r²SCAN+SOC run on TaVIr2 (No. 123) finished: magnetocrystalline anisotropy coefficient = 0.56 MJ/m³, MCA energy = 0.21 meV per magnetic atom
r²SCAN run on Sr2ZrOsO6 (C2/m) finished: spin-wave stiffness = 607 meV Å², exchange stiffness = 3.7 pJ/m
r²SCAN+SOC run on TiMnCo2Pt2Al2 (No. 115) finished: m_orb(Ti) for M ∥ c = -0.027 μB, m_orb(Mn) for M ∥ c = 0.031 μB, m_orb(Pt) for M ∥ c = 0.029 μB, titanium orbital moment m_orb for S ∥ a = -0.052 μB, manganese orbital moment m_orb for S ∥ a = 0.037 μB
r²SCAN run on ordered Sr3Ga0.5Al0.5 (No. 139) finished: ħω_p = 2.46 eV, rms Fermi velocity ⟨v_F²⟩^(1/2) = 5.46 ×10⁵ m/s, bulk resistivity × electron mean free path = 48.5 ×10⁻¹⁶ Ω m², ħω_p,min = 0.54 eV, ħω_p (max) = 2.99 eV, figure of merit ρλ along the optimal transport axis = 33.4 ×10⁻¹⁶ Ω m²
r²SCAN with HSE06 band edges run on K2AgSb3O9 (No. 201), W at the Sb position, in the growth limit that most favours this defect (remark: further charges may be stable) finished: formation energy with the Fermi level at midgap = 0.78 eV
r²SCAN0 run on Ti2SnC MAX phase finished: E_form = -0.80 eV atom⁻¹
HSE06 run on KMgFe2Cl8 (No. 12) finished: calculated band-gap energy = 0.36 eV
r²SCAN run on BiCu3O4 (Pm-3n) finished: Weiss temperature = 46 K
G0W0@PBE run on chalcopyrite CuAlSe2 (I-42d), on the r2SCAN structure finished: calculated direct gap E_g^dir = 2.33 eV [experiment: band gap = 2.67 eV (direct)]
r²SCAN run on NiRh6Ir (No. 123), Ir-193 Mossbauer data finished: quadrupolar splitting for Ir = -0.21 mm/s, zz component of the Ir electric-field-gradient tensor in its principal axis system = -1.36 ×10²¹ V/m², EFG asymmetry (Ir) = 0.00
r²SCAN run on PaCo2Ir (P4/mmm) finished: modulus of the iridium nuclear quadrupole coupling e²Qq/h = 414 MHz, highest ν_NQR(Ir) = 207 MHz
r²SCAN run on SrGaOsO5 (No. 15), Os-189 Mossbauer data finished: Os quadrupole coupling constant = -8.54 mm/s, zz component of the Os electric-field-gradient tensor in its principal axis system = -12.0 ×10²¹ V/m², EFG asymmetry (Os) = 0.39
r²SCAN+rVV10 run on Fddd BaAu2P4(001)/F-43m ScAuSn(110) finished: work per unit area to separate the interface into two free surfaces = 1.94 J m-2
r²SCAN+SOC run on Y2Ru3Ge (No. 166) finished: magnetocrystalline anisotropy coefficient = 1.55 MJ/m³, MCA energy = 0.34 meV per magnetic atom, μ₀H_a = 17 T, magnetic hardness parameter = 6.11, theoretical limit of the magnetic energy product (BH)_max = 10 kJ/m³
r²SCAN+rVV10 with HSE06 band edges run on film of Pna21 BiInO3(010) on Pnma LaYO3(100) finished: conduction band offset E_c(film) − E_c(substrate) = -2.05 eV
r²SCAN with HSE06 band edges run on ZnBeGe2N4 (No. 82), Al at the Ge position, Wyckoff position 2d (0, 0.5, 0.75), chemical potentials set by the host's decomposition products (remark: further charges may be stable) finished: formation energy with the Fermi level at midgap = 0.73 eV
r²SCAN run on Ba8Au2Si (Cm), 197Au Mössbauer spectrum finished: quadrupolar splitting for Au = -1.93 mm/s, zz component of the Au electric-field-gradient tensor in its principal axis system = -17.6 ×10²¹ V/m², EFG asymmetry (Au) = 0.44
r²SCAN with HSE06 band edges run on Y6WO12 (No. 148), W self-interstitial (remark: further charges may be stable) finished: zero-phonon line energy E_ZPL for capture of an electron by the defect with charge +6 = 2.53 eV, lattice relaxation energy for electron capture by the +6 charge state = 1.10 eV, average phonon energy for electron capture in charge state +6 = 64 meV, Huang–Rhys factor S (lower bound, electron capture, q = +6) = 17.3, configuration-coordinate crossing-point barrier for electron capture by the +6 charge state = 0.46 eV, vertical emission energy for radiative electron capture by the +6 state = 1.42 eV
r²SCAN+SOC run on V2Co3Pt (Cmmm) finished: magnetocrystalline anisotropy coefficient = 0.88 MJ/m³, MCA energy = 0.13 meV per magnetic atom
r²SCAN run on PdAg4Au2 (No. 65) finished: EFG asymmetry (Pd) = 0.40, zz component of the Au electric-field-gradient tensor in its principal axis system = 15.9 ×10²¹ V/m², EFG asymmetry (Au) = 0.27
HSE06+SOC run on HgGa4As4Se (No. 160), holes finished: highest power factor normalised by the relaxation time at 600 K with a Seebeck coefficient of magnitude no less than 100 microvolts per K = 11 ×10¹⁰ W/(m K² s)
r²SCAN+SOC run on YMnNiSi2 (I-4m2) finished: m_orb(Mn) for M ∥ c = 0.014 μB, manganese orbital moment m_orb for S ∥ a = 0.017 μB
r²SCAN+rVV10 with HSE06 band edges run on PbBi2Te4/WSi2N4 bilayer finished: conduction band offset E_c(top layer) − E_c(bottom layer) = -2.078 eV
G0W0@r²SCAN, plus r²SCAN's shift by spin-orbit coupling run on KCu4AsS4 (P21), on the r2SCAN structure finished: calculated band-gap energy = 2.21 eV